First-principles data

formula & theory & result \\
\hline
cubic MgO(100)/cubic Cu3NbSe4(100) junction & r2SCAN+rVV10 & shortest film–substrate distance 1.91 Å \\
Pmmn Ag3Sn(001) on P63/mmc BN(0001) & r2SCAN+rVV10 & shortest film–substrate distance 3.38 Å; potential step due to the interface dipole 0.633 eV \\
cubic CoAl(110)/cubic SrTiO3(110) junction & r2SCAN+rVV10 & shortest film–substrate distance 1.88 Å; potential step due to the interface dipole 1.05 eV \\
hexagonal HfB2(0001)/cubic K2Se(111) junction & r2SCAN+rVV10 & shortest film–substrate distance 3.17 Å; potential step due to the interface dipole 2.85 eV \\
cubic Pt(100)/tetragonal LaCuOSe(102) junction & r2SCAN+rVV10 & shortest film–substrate distance 2.05 Å; potential step due to the interface dipole 1.99 eV \\
P63/mmc Ti(10-10) on P63mc GaN(10-10) & r2SCAN+rVV10 & shortest film–substrate distance 1.93 Å; potential step due to the interface dipole -0.237 eV \\
cubic Cu(100)/rhombohedral InF3(10-14) junction, coincidence cell 2 & r2SCAN+rVV10 & shortest film–substrate distance 2.01 Å; potential step due to the interface dipole -2.68 eV \\
cubic Au(111)/cubic Cs2PtCl6(111) junction, coincidence cell 2 & r2SCAN+rVV10 & shortest film–substrate distance 3.07 Å; potential step due to the interface dipole 0.592 eV \\